First-principles data

HgPtF6 (R-3m), on the lattice of PbPtF6
functional: PBE0@PBE
calculated lowest direct band-gap energy E_dir: 2.672 eV